PET-OMat-S (machine-learned potential) predicts that BaAgSi6 in P4/mmm has a volume of 19.9 Å³/atom.
revTPSS gives intermetallic CrMn2Ni in Fm-3m (remark: doubtful) a volume of 11.5 Å³/atom.